Calculated properties

formula  system  method  remark  result
cyclo[C(CCH₂)CHCH(O)CHCH]* on Ru(10-11)  -  optB88-vdW//rev-vdW-DF2  the same calculation in rev-vdW-DF2 missed its lab check  ΔE_f (vs. CH₄(g), H₂O(g), H₂(g)) 5.77 eV
CHOH adsorbed on Si-terminated NiSi2(111)  -  RPBE//rev-vdW-DF2  the same calculation in rev-vdW-DF2 missed its lab check  ΔE_f (vs. CH₄(g), H₂O(g), H₂(g)) 2.52 eV
Cl on O's site in amorphous In-Ga-Zn oxide (In:Ga:Zn = 1:1:2)  mean over sites, Fermi level at the conduction band minimum, against ½Cl2 and ½O2  HSE06 (relaxed in HSE06)  a learned potential made the glass; not checked against measurements; some of its traps are shallow in r2SCAN, and may ionise in a larger cell  defect formation energy E^f[X^q] for q = -1 3.17 eV
Sc(CH3NC(CH3)NCH2)(Me-amd)2 adsorbed on Al/Sc-terminated Al3Sc(111)  Me-amd: N,N'-dimethylacetamidinate  RPBE//rev-vdW-DF2  the same calculation in rev-vdW-DF2 missed its lab check  ΔE_f [Sc(s), CH₄(g), NH₃(g), H₂(g) reference] 13.56 eV
near-interfacial V_O in an amorphous ZrO₂/Al₂O₃ bilayer, both layers amorphous  distance to interface 2 = 0.5 Å, in a-Al₂O₃, neighbors 2 × Al, 1 × Zr, E_F − E_VBM(a-ZrO₂) = 0, μ from the O₂ molecule  HISS  one site in one model; a nearby site is lower; a lower state of another sort isn't counted; a lower structure may be missing; not checked against measurements  E^f (q = +2) -1.27 eV
CCHCHC/Mo(110) adsorption system  -  rev-vdW-DF2  this method missed its lab check  energy of formation from CH₄(g) and H₂(g) 2.98 eV
SiOC(CH3)(CHC(CH3)(O)) adsorbed on Ir(111)  -  optB88-vdW//rev-vdW-DF2  the same calculation in rev-vdW-DF2 missed its lab check  formation energy referenced to gas-phase CH₄, H₂O, SiH₄ and H₂ 2.32 eV
CHCHCHCCHCHC/Rh(211) adsorption system  -  RPBE//rev-vdW-DF2  the same calculation in rev-vdW-DF2 missed its lab check  energy of formation from CH₄(g) and H₂(g) 8.76 eV
amorphous InGaZnO₄ containing one interstitial O₂ molecule  void-adjacent site, q = 0 geometry: triplet O₂, d(O–In) = 2.62 Å, no metal bond on the second O, E_F = E_CBM, referenced to gas-phase O₂  HSE06  a learned potential made the glass; not checked against measurements, and a related check on crystals missed; without dispersion; one site in one model  defect formation energy E^f[X^q] for q = 0 0.78 eV; defect formation energy E^f[X^q] for q = -1 0.14 eV
Co(CH₂CCH₂)/Co(0001) adsorption system  -  optB88-vdW//rev-vdW-DF2  the same calculation in rev-vdW-DF2 missed its lab check  formation energy, ΔE_form, using solid Co, CH₄ gas and H₂ gas as references 3.78 eV
CH3C(CH)N adsorbed on Ni(111)  -  r²SCAN+rVV10//rev-vdW-DF2  the same calculation in rev-vdW-DF2 missed its lab check  ΔE_f (vs. CH₄(g), NH₃(g), H₂(g)) 3.25 eV
a-InGaZnO (In:Ga:Zn = 1:3:2) with one O atom replaced by F  ½F₂ and ½O₂ reservoirs, electron chemical potential at the CBM, O site with Ga/Zn/In bonds of 1.84/1.88/2.22 Å in the defect-free cell  DD-PBE0  a learned potential made the glass; not checked against measurements; one site in one model  defect formation energy E^f[X^q] for q = +1 0.01 eV; defect formation energy E^f[X^q] for q = -1 0.04 eV